Computed values

Q: What does HSE06 give for InB3N2Sb2 (P-4m2)?
A: The computed Eg is 0.00 eV.

Task: estimate the r2SCAN+D3(BJ) result for K2ThI5Br (Cm) (remark: doubtful).
Answer: orientationally averaged effective hole mass (harmonic average) 1.417 mₑ

Task: estimate the HSE06 result for ordered In0.4Ga0.6P0.4As0.6 (Imm2).
Answer: computed Eg 1.10 eV

Task: estimate the PBEsol result for Hg2InAlCl4 (Cm).
Answer: bulk modulus B 10 GPa

Task: estimate the PBEsol+SOC result for TaVCr4Ga2 (I4/mmm) (remark: doubtful).
Answer: net magnetic moment μ 0.64 μB/atom

Q: What does HSE06 give for SrAu5 (P6/mmm)?
A: The ΔHf is -0.44 eV atom⁻¹.

Task: estimate the r2SCAN+rVV10 result for Ca3Mn2O5 (Immm).
Answer: ΔHf -2.72 eV atom⁻¹

Task: estimate the r2SCAN result for Ta3Mo3Pt2 (R32).
Answer: ΔHf -0.34 eV atom⁻¹

Q: What does r2SCAN give for InHgBi2As2 (Pm) (remark: without LO-TO splitting)?
A: The maximum zone-center phonon frequency (no LO-TO splitting) is 151 cm⁻¹.

Q: What does LDA (VWN) give for Be4IrAl (F-43m)?
A: The electron effective mass is 0.21 mₑ.

Task: estimate the PBEsol result for Ba4SbBiO (I4mm).
Answer: bulk modulus B 34 GPa

Task: estimate the LAK result for HfZrRh2Sb2 (R3m).
Answer: orientationally averaged effective hole mass (harmonic average) 0.366 mₑ

Q: What does PBEsol give for Zn3Ag (Cmmm)?
A: The intrinsic resistivity at 300 K is 6.0 micro-ohm cm.

Task: estimate the HSE06 result for Ti2InN (R-3m).
Answer: density of states N(E) averaged over approximately EF ± 0.2 eV 0.363 states/eV per atom and average Fermi velocity 3.425 10⁵ m/s

Task: estimate the DSH result for B1 gallium nitride (ε_biax = -2% in the (111) plane).
Answer: computed Eg 2.63 eV
Measurements on unstrained GaN (phase not stated) find a band gap of 3.5 eV (direct, at low temperature).

Q: What does optB86b-vdW give for Hf2TaCN (R3m) (keeping the Hf2ZrCN lattice)?
A: The computed Eg is 0.00 eV.